DFT results

Calculations on Co1 Fe4 Ni1 Pd2 [P4/mmm, #123] with DFT (PBEsol) yield a length of lattice vector a of 5.146 Å, a unit-cell edge length c of 3.629 Å, a ρ of 9.570 g cm⁻³, an average nearest-neighbor distance of 2.558 Å and an average distance between Ni and its 12 nearest neighbours of 2.579 Å.

With r2SCAN meta-GGA, we obtain for Mo substituting for Ta in TiNb2TaC4 [P4/mmm] (1 in 4) a length of lattice vector a of 4.435 Å, a unit-cell edge length c of 4.439 Å, an average distance from the dopant site to its 6 nearest neighbors of 2.233 Å and a relative change in mean atomic volume of -0.456 %.

Calculations on Al1 Ga2 Rh4 Y1 [R-3m, #166] with r2SCAN meta-GGA yield a length of lattice vector a of 4.334 Å and a unit-cell edge length c of 22.16 Å.

With r2SCAN meta-GGA, we obtain for an arsenic dopant on a sulfur site (As_{S}) in ordered BeS0.5Te0.5 [I-42d, #122] (site fraction 1/8) a length of lattice vector a of 5.255 Å, a unit-cell edge length c of 10.67 Å, an average distance from the dopant site to its 4 nearest neighbors of 2.247 Å and a relative change in mean atomic volume of 0.932 %.

Calculations on a gallium dopant on a cadmium site (Ga_{Cd}) (site 1 of 2) in ordered Mg0.25Cd0.75Te [I-42m, #121] (site fraction 1/12) with r2SCAN meta-GGA yield a length of lattice vector a of 6.560 Å, a unit-cell edge length c of 12.97 Å, an average distance from the dopant site to its 4 nearest neighbors of 2.808 Å and a relative change in mean atomic volume of -0.028 %.

With DFT (PBEsol), we obtain for hexagonal ErH3 a length of lattice vector a of 6.175 Å and a unit-cell edge length c of 6.401 Å.

Calculations on a thin (110)-oriented layer of Co1 Pt5 (slab thickness ca. 8 Å, Miller indices {100} referred to the underlying cubic lattice) with DFT (PBEsol) yield a length of lattice vector a of 3.849 Å, a b-axis length of 11.62 Å, an average nearest-neighbor distance of 2.615 Å and a vertical height h between the lowest and highest atoms of 5.772 Å.

With r2SCAN meta-GGA, we obtain for Mo substituting for Ti in ilmenite NiTiO3 [R-3] (25% Mo) (remark: not the ground state; doubtful) a length of lattice vector a of 5.034 Å, a unit-cell edge length c of 13.82 Å, an average distance from the dopant site to its 6 nearest neighbors of 2.020 Å and a relative change in mean atomic volume of 1.090 %.

With r2SCAN+D3(BJ), we obtain for S substituting for Cl (site 1 of 3) in Ru2Cl5Br [Amm2] (1 in 20) a length of lattice vector a of 5.655 Å, a b-axis length of 10.56 Å, a unit-cell edge length c of 6.205 Å, an average distance from the dopant site to its 2 nearest neighbors of 2.195 Å and a relative change in mean atomic volume of -0.131 %.

Calculations on a silicon dopant on a phosphorus site (Si_{P}) in Na3 P2 Sb1 Sr3 [P31m, #157] (site fraction 1/6) with r2SCAN meta-GGA yield a length of lattice vector a of 7.856 Å, a unit-cell edge length c of 4.673 Å, an average distance from the dopant site to its 9 nearest neighbors of 3.243 Å and a relative change in mean atomic volume of 1.545 %.

Calculations on As1 H1 Rb2 Zn1 [P2_1/m, #11] with HSE06 hybrid DFT yield a length of lattice vector a of 7.239 Å, a b-axis length of 4.235 Å and a unit-cell edge length c of 10.10 Å.

Calculations on a niobium dopant on a molybdenum site (Nb_{Mo}) in Co1 Mo1 Ru1 Ti3 [P4mm, #99] (site fraction 1/4) with r2SCAN meta-GGA yield a length of lattice vector a of 3.064 Å, a unit-cell edge length c of 9.253 Å, an average distance from the dopant site to its 8 nearest neighbors of 2.734 Å and a relative change in mean atomic volume of 0.817 %.

Calculations on a lithium dopant on a palladium site (Li_{Pd}) (site 1 of 7) in Au3 Pd13 [Amm2, #38] (site fraction 1/26) with r2SCAN meta-GGA yield a length of lattice vector a of 7.797 Å, a b-axis length of 7.969 Å, a unit-cell edge length c of 7.896 Å, an average distance from the dopant site to its 12 nearest neighbors of 2.749 Å and a relative change in mean atomic volume of -0.549 %.

Calculations on an indium dopant on a molybdenum site (In_{Mo}) in Mo1 N3 Nb1 Zr1 [P-3m1, #164] (site fraction 1/8) with r2SCAN meta-GGA yield a length of lattice vector a of 3.011 Å, a unit-cell edge length c of 16.76 Å, an average distance from the dopant site to its 6 nearest neighbors of 2.301 Å and a relative change in mean atomic volume of 1.021 %.

Calculations on a cadmium dopant on an aluminum site (Cd_{Al}) in Al1 N2 Y1 [P-4m2, #115] (site fraction 1/8) with r2SCAN meta-GGA yield a length of lattice vector a of 3.459 Å, a unit-cell edge length c of 4.793 Å, an average distance from the dopant site to its 4 nearest neighbors of 2.340 Å and a relative change in mean atomic volume of 2.408 %.

With r2SCAN meta-GGA, we obtain for Nb substituting for Sc in ScCuGa2 [P4/mmm] (1 in 8) a length of lattice vector a of 3.986 Å, a unit-cell edge length c of 3.948 Å, an average distance from the dopant site to its 12 nearest neighbors of 2.786 Å and a relative change in mean atomic volume of -1.229 %.

With r2SCAN meta-GGA, we obtain for a gallium dopant on a mercury site (Ga_{Hg}) in wurtzite-stannite Cu2HgGeS4 [Pmn2_1, #31] (site fraction 1/4) a length of lattice vector a of 7.774 Å, a b-axis length of 6.502 Å, a unit-cell edge length c of 6.256 Å, an average distance from the dopant site to its 4 nearest neighbors of 2.345 Å and a relative change in mean atomic volume of -0.674 %.

With r2SCAN meta-GGA, we obtain for PtNi5Al6 [Cmmm] a length of lattice vector a of 4.099 Å, a b-axis length of 12.31 Å and a unit-cell edge length c of 5.814 Å.

With r2SCAN meta-GGA, we obtain for a lanthanum dopant on a strontium site (La_{Sr}) in Se1 Sn1 Sr1 Te1 [Pmm2, #25] (site fraction 1/8) a length of lattice vector a of 4.490 Å, a b-axis length of 6.363 Å, a unit-cell edge length c of 4.720 Å, an average distance from the dopant site to its 6 nearest neighbors of 3.173 Å and a relative change in mean atomic volume of -0.516 %.

Calculations on CoNi5Cu4 [P4/mmm] with r2SCAN meta-GGA yield a length of lattice vector a of 2.486 Å, a unit-cell edge length c of 17.56 Å, a ρ of 9.284 g cm⁻³, an average nearest-neighbor distance of 2.471 Å and a smallest interatomic separation of 2.441 Å.

Calculations on a 2D slab of Hf2 Se6 Sn1 with HSE06 hybrid DFT yield a length of lattice vector a of 6.579 Å and a vertical height h between the lowest and highest atoms of 3.128 Å.

Calculations on As1 Cd2 Ge2 P3 [C2, #5] with r2SCAN meta-GGA yield a length of lattice vector a of 12.35 Å, a b-axis length of 5.800 Å and a unit-cell edge length c of 5.840 Å.

Calculations on Sn substituting for As in InGa3P2As2 [Amm2] (1 in 8) with r2SCAN meta-GGA yield a length of lattice vector a of 4.001 Å, a b-axis length of 8.034 Å, a unit-cell edge length c of 11.55 Å, an average distance from the dopant site to its 4 nearest neighbors of 2.617 Å and a relative change in mean atomic volume of 1.567 %.

Calculations on an indium dopant on a silicon site (In_{Si}) in Ag3 F7 Si1 [Cm, #8] (site fraction 1/4) with DFT (PBEsol) yield a length of lattice vector a of 8.522 Å, a b-axis length of 7.152 Å, a unit-cell edge length c of 5.805 Å, an average distance from the dopant site to its 6 nearest neighbors of 2.088 Å and a relative change in mean atomic volume of 0.266 %.